Calculations on the (20-23) twin boundary in WC-type TaN with r²SCAN (remark: not checked against measurements; a lower structure may exist) yield a grain-boundary energy γ_GB of 2.385 J m-2 and an interface excess volume per area of 0.52 Å.
Calculations on the asymmetric 61.9° grain boundary (1 -5 5)/(-7 -1 1) (Σ17) in CsCl-type RuAl with RPBE (remark: not checked against measurements; a lower structure may exist) yield a grain-boundary energy γ_GB of 1.46 J m-2.
With PBEsol, we obtain for the twin boundary on (21-34) in hcp Re (remark: the same calculation in r2SCAN missed its lab check) a grain-boundary energy, γ_GB of 1.799 J m-2.
With RPBE, we obtain for the Σ59 (3 3 10)[1-10] symmetric tilt grain boundary in bcc Ta (remark: the same calculation in r2SCAN missed its lab check; may depend on the cell's size) a grain-boundary energy, γ_GB of 1.231 J m-2.
Calculations on the Σ41 (910)[001] symmetric tilt grain boundary in fcc Ir with PBEsol (remark: the same calculation in r2SCAN missed its lab check) yield a grain-boundary energy, γ_GB of 1.971 J m-2.
With r²SCAN, we obtain for the (3 3 10)[1-10] symmetric tilt grain boundary in C11b WSi2 (remark: not checked against measurements) a grain-boundary energy γ_GB of 2.247 J m-2 and an interface excess volume per area of 0.29 Å.
With RPBE, we obtain for the Σ59 (7-13)[11-2] symmetric tilt grain boundary in CsCl-type NiAl (remark: not checked against measurements) a grain-boundary energy, γ_GB of 1.097 J m-2.
Calculations on the asymmetric 48.9° grain boundary (1 -4 0)/(-10 -2 7) (Σ51) in fcc Al with PBEsol (remark: not checked against measurements) yield a grain-boundary energy γ_GB of 0.57 J m-2.
With r²SCAN, we obtain for the asymmetric 21.8° grain boundary (1 -5 3)/(1 -17 5) (Σ21) in CsCl-type RhAl (remark: not checked against measurements) a grain-boundary energy γ_GB of 1.75 J m-2.
With r²SCAN, we obtain for the Σ25 (710)[001] symmetric tilt grain boundary in β-Sn (remark: this method missed its lab check; r2SCAN puts another bulk phase lower; a lower structure may exist; sensitive to the k-points; may depend on the cell's size; the boundary is a wide layer) a grain-boundary energy, γ_GB of 0.247 J m-2 and a grain-boundary free volume per unit area of 0.11 Å.
With PBEsol, we obtain for the Σ83 (735)[11-2] symmetric tilt grain boundary in diamond-cubic Si (remark: not checked against measurements) a grain-boundary energy, γ_GB of 0.761 J m-2.
Calculations on an asymmetric 60-degree grain boundary with boundary planes (-3 3 -4) and (0 3 -1) in theta-phase CuAl2 with PBEsol (remark: not checked against measurements; sensitive to the k-points) yield a grain-boundary energy γ_GB of 0.31 J m-2.
Calculations on Σ3 [1-10] tilt ATGB in fcc Rh with (11 11 -1) and (115) terminating planes with PBEsol (remark: the same calculation in r2SCAN missed its lab check) yield a grain-boundary energy, γ_GB of 1.030 J m-2.
With PBEsol, we obtain for the asymmetric 40.5° grain boundary (5 -14 3)/(-5 -13 6) (Σ23) in bcc Mo (remark: not checked against measurements) a grain-boundary energy γ_GB of 2.05 J m-2.
With RPBE, we obtain for the asymmetric 43.1° grain boundary (3 -15 5)/(13 -9 3) (Σ37) in fcc Cu (remark: not checked against measurements) a grain-boundary energy γ_GB of 0.86 J m-2.
With PBEsol, we obtain for the Σ17 (334)[1-10] symmetric tilt grain boundary in fcc Au (remark: the same calculation in r2SCAN missed its lab check; a lower structure may exist; may depend on the cell's size) a grain-boundary energy, γ_GB of 0.350 J m-2.